tetragonal VNbO4 (space group I41/a), (001)-oriented surface, film thickness 10.1 Å | PBEsol | work function φ 4.45 eV
Mg2PtSn (space group P4/mmm), (110) surface, 4.4 Å film | r²SCAN | calculated band gap Eg 0.00 eV
monoclinic Hf4Pt3Au (space group Pm), Ni dopant on an Au site, 1 out of 4 | r²SCAN | substitution energy E_sub 0.18 eV
tetragonal LaPdSb2 (space group P4/nmm) | r²SCAN | density of states N(E) averaged over approximately EF ± 0.2 eV 0.619 states/eV per atom
BaSrAu4, (100) thin film, approximately 7 Å in thickness, {11-20}-oriented with respect to the parent hexagonal axes | r²SCAN | work function φ 3.17 eV
Po (space group Pm-3m), (311) surface, 7.0 Å film | r²SCAN+D3(BJ) | density of states N(E) averaged over approximately EF ± 0.2 eV 0.641 states/eV per atom
Ti12AgZn3 (space group P4/mmm), Sn substituting for Zn (site 2 of 2), 1 in 6 | HSE06 | substitution energy E_sub -1.12 eV
α-NiMoO4, Cd dopant on a Ni site (site 1 of 2), 1 out of 4 | r²SCAN | net spin magnetisation per cell 6 μB | maximum spin magnetic moment on a single atom 1.669 μB
rhombohedral In3Te4 (space group R-3m), Li dopant on an In site (site 1 of 2), 1 out of 12 | r²SCAN | density of states N(E) averaged over approximately EF ± 0.4 eV 0.188 states/eV per atom
orthorhombic Cd2SnO4, Si dopant on a Cd site, 1 out of 8 | HSE06 | calculated largest gap near EF 1.044 eV | calculated occupied-unoccupied gap 0.000 eV
hexagonal ScNi6Ge4 (space group P-6m2), Ga dopant on a Ge site (9-fold site), 1 out of 12 | PBEsol | substitution energy E_sub 0.19 eV
Na2PtS2 (space group Immm), (010) surface, 9.9 Å film | r²SCAN | ionization potential 4.87 eV
hexagonal HfCu2 (space group P6/mmm), (10-11)-oriented surface, film thickness 15.6 Å | HSEsol | density of states N(E) averaged over approximately EF ± 0.2 eV 0.470 states/eV per atom
tetragonal Nb5Mo4Co (space group P4/mmm) | PBEsol | lowest Γ-point phonon frequency excluding acoustic modes (imaginary reported as negative) 48.09 1/cm
Ti2SiAsTe2, neutral As-on-Ti antisite defect in a sheet, 24-site supercell | PBEsol | density of states N(E) averaged over approximately EF ± 0.4 eV 0.372 states/eV per atom
monoclinic Sb2AsTe2 (space group C2/m) | r²SCAN+D3(BJ) | volume 30.4 Å³ per atom